Computed values

Compound; Case; Theory; Remark; Change in standard Gibbs free energy at 25 °C [kJ mol⁻¹]
aqueous conversion of [NbO(O2)(OH)(H2O)3] (distorted pentagonal bipyramidal, singlet, ligand bound by 2 O) to [Nb(O2)(OH)3(H2O)2] (pentagonal bipyramidal, singlet, ligand bound by 2 O); "balanced by liquid water; ligand, in any protonation state: peroxide"; ωB97M-V/SMD//B3LYP-D4 with no outer waters; not checked against measurements; -9.9
aqueous conversion of [Bi(C2H5O7P2)(OH)(H2O)4]⁻ (distorted pentagonal bipyramidal, singlet, ligand bound by 2 phosphoryl O, protonated at alcohol O and phosphoryl O) to [Bi(C2H5O7P2)(OH)(H2O)2]⁻ (octahedral, singlet, ligand bound by 1 alcohol OH and 2 phosphoryl O, protonated at coordinated alcohol O and phosphoryl O); "balanced by liquid water; ligand, in any protonation state: 1-hydroxyethane-1,1-diphosphonate"; LC-ωPBE-D3(BJ)/SMD//B3LYP-D4 with no outer waters; not checked against measurements; -3.5
aqueous conversion of [WO3(C2H4NO2)(OH)]²⁻ (distorted octahedral, singlet, ligand bound by 1 amine N and 1 carboxyl O) to [WO3(C2H4NO2)(OH)]²⁻ (trigonal bipyramidal, singlet, ligand bound by 1 amine N); ligand, in any protonation state: glycinate; LC-ωPBE-D3(BJ)/SMD//B3LYP-D4 with no outer waters; not checked against measurements; 8.1
the aqueous conversion of [NbO(NH2OH)(OH)3(H2O)] (distorted octahedral, singlet, ligand bound by 1 O on N, protonated at amine N) to [NbO(NH2O)(OH)2(H2O)2] (pentagonal bipyramidal, singlet, ligand bound by 1 O on N and 1 amine N); "balanced by liquid water; ligand, in any protonation state: hydroxylamine"; ωB97M-V/SMD//B3LYP-D4 with no outer waters; not checked against measurements; -4.7